When bulk SiGe (F-43m) in which In substitutes for 6.25% of the Si (N_In = 1.5×10²¹ cm⁻³) (ordered alloy phase, periodic dopants in the neutral charge state, undoped r2SCAN lattice vectors, spin-orbit effects omitted) is calculated with TASK on r2SCAN geometries (remark: not checked against measurements), the Fermi level depth below the valence band maximum (undoped host, rigid-band approximation, same hole concentration) is 0.501 eV and the Fermi-level density of states N(E$_{F}$) for the same number of holes in rigid host bands is 5e+21 per eV per cm³.
When crystalline germanium (Fd-3m) with 6.8×10²⁰ cm⁻³ of thallium impurities occupying 1.56% of the lattice sites (periodic dopants in the neutral charge state, undoped r2SCAN lattice vectors, spin-orbit effects omitted, bottom of the conduction band taken at L) is calculated with HSE06 on r2SCAN geometries (remark: not checked against measurements), the Fermi level depth below the valence band maximum (undoped host, rigid-band approximation, same hole concentration) is 0.322 eV and the Fermi-level density of states N(E$_{F}$) for the same number of holes in rigid host bands is 3.4e+21 per eV per cm³.
We ran r2SCAN on r2SCAN+rVV10 geometries on V-doped 2H-WS$_{2}$ (P63/mmc) with 2% of W sites substituted (3.7×10²⁰ cm⁻³) (bulk layered material, ordered neutral dopants, lattice constants fixed at pristine r2SCAN+rVV10 values, SOC neglected) (remark: not checked against measurements) and found that its depth of the Fermi level below the VBM (pristine host, same hole density, compensating jellium) is 0.268 eV.
When As-doped 2H-WSe$_{2}$ (P63/mmc) with 1.56% of Se sites substituted (5.0×10²⁰ cm⁻³) (bulk layered material, ordered neutral dopants, lattice constants fixed at pristine r2SCAN+rVV10 values, SOC neglected) is calculated with r2SCAN on r2SCAN+rVV10 geometries (remark: not checked against measurements; the sampled k-points may miss some valleys), the depth of the Fermi level below the VBM (pristine host, same hole density, compensating jellium) is 0.257 eV.
We ran r2SCAN on r2SCAN+rVV10 geometries on 2H-MoTe2 (P63/mmc) with Nb on 3.12% of the Mo sites (4.1×10²⁰ cm⁻³) (bulk layered crystal, periodic array of neutral dopants, at the undoped r2SCAN+rVV10 lattice, no spin-orbit coupling) (remark: not checked against measurements; the sampled k-points may miss some valleys) and found that its ε$_{v}$ − ε$_{F}$ is 0.095 eV and its Fermi level position below the conduction band minimum is 0.955 eV.
When InAs (F-43m) with Cd on 1.56% of the In sites (2.8×10²⁰ cm⁻³) (periodic array of neutral dopants, at the undoped r2SCAN+rVV10 lattice, no spin-orbit coupling) is calculated with LAK on r2SCAN geometries (remark: not checked against measurements), the ε$_{v}$ − ε$_{F}$ is 0.108 eV and the Fermi level position below the conduction band minimum is 0.681 eV.
We ran HSE06 on r2SCAN geometries on the F-43m phase of SiGe with Tl-for-Ge substitution at 6.25% of the Ge positions (doping level 1.5×10²¹ cm⁻³) (ordered alloy supercell, periodic charge-neutral doping, pristine r2SCAN lattice constants, SOC not included) (remark: not checked against measurements) and found that its Fermi level depth below the valence band maximum (undoped host, rigid-band approximation, same hole concentration) is 0.446 eV and its Fermi-level density of states N(E$_{F}$) for the same number of holes in rigid host bands is 5.4e+21 per eV per cm³.
We ran DFT-r2SCAN on Ge (Fd-3m) with B on 1.56% of the Ge sites (6.8×10²⁰ cm⁻³) (periodic array of neutral dopants, at the undoped r2SCAN lattice, no spin-orbit coupling, conduction band edge taken at L) (remark: not checked against measurements) and found that its depth of the Fermi level below the VBM (pristine host, same hole density, compensating jellium) is 0.327 eV.
We ran DFT-r2SCAN on crystalline Si$_{3}$Ge (P-4m2) with 7.5×10²⁰ cm⁻³ of In impurities at 6.25% Ge-site occupancy (ordered alloy phase, periodic dopants in the neutral charge state, undoped r2SCAN lattice vectors, spin-orbit effects omitted) (remark: not checked against measurements) and found that its Fermi level depth below the valence band maximum (undoped host, rigid-band approximation, same hole concentration) is 0.285 eV and its Fermi-level density of states N(E$_{F}$) for the same number of holes in rigid host bands is 4.4e+21 per eV per cm³.
We ran TASK on r2SCAN geometries on germanium (space group Fd-3m) with a substitutional aluminum concentration of 1.4×10²¹ atoms/cm³ (3.12 at.%) (periodic dopants in the neutral charge state, undoped r2SCAN lattice vectors, spin-orbit effects omitted, bottom of the conduction band taken at L) (remark: not checked against measurements) and found that its Fermi level depth below the valence band maximum (undoped host, rigid-band approximation, same hole concentration) is 0.543 eV and its Fermi-level density of states N(E$_{F}$) for the same number of holes in rigid host bands is 4.4e+21 per eV per cm³.
When Si (Fd-3m) with Ga on 3.12% of the Si sites (1.5×10²¹ cm⁻³) (periodic array of neutral dopants, at the undoped r2SCAN lattice, no spin-orbit coupling) is calculated with DFT-r2SCAN (remark: not checked against measurements), the depth of the Fermi level below the VBM (pristine host, same hole density, compensating jellium) is 0.394 eV.
We ran LAK on r2SCAN geometries on crystalline Si$_{3}$Ge (P-4m2) with 1.9×10²⁰ cm⁻³ of B impurities at 1.56% Ge-site occupancy (ordered alloy phase, periodic dopants in the neutral charge state, undoped r2SCAN lattice vectors, spin-orbit effects omitted) (remark: not checked against measurements) and found that its Fermi level depth below the valence band maximum (undoped host, rigid-band approximation, same hole concentration) is 0.120 eV and its Fermi-level density of states N(E$_{F}$) for the same number of holes in rigid host bands is 2.6e+21 per eV per cm³.